DFT results

At the r²SCAN+rVV10 with independent particles and HSE06's gap, at 589 nm level, rubidium sodium oxide (RbNaO) in P4/nmm shows a birefringence at 589 nm, if that lies below the direct gap of 0.025 and a refractive index at 589 nm, if that lies below the direct gap of 1.78.
At the r²SCAN with independent particles and HSE06's gap, at 589 nm level, cesium cadmium titanium selenide (Cs2CdTiSe4) in C2/c shows a birefringence at 589 nm, if that lies below the direct gap of 0.104 and a refractive index at 589 nm, if that lies below the direct gap of 2.41.
At the r²SCAN with independent particles and HSE06's gap, at 589 nm level, Hg3TiMoO2F8 in Pc shows a birefringence at 589 nm, if that lies below the direct gap of 0.607 and a refractive index at 589 nm, if that lies below the direct gap of 2.14.
At the r²SCAN+rVV10 with independent particles and HSE06's gap, at 589 nm level, Hg3Ta2O2F8 in C2/m shows a birefringence at 589 nm, if that lies below the direct gap of 0.714 and a refractive index at 589 nm, if that lies below the direct gap of 2.04.